formula & system & functional & remark & segregation energy at the most stable site, relative to the most stable site in bulk Cu (negative = bound) [eV] \\
\hline
P solute at the fcc Cu Σ5 (001) twist boundary & 1.56 at/nm² of solute & r2SCAN & this method missed its lab check & -0.50 \\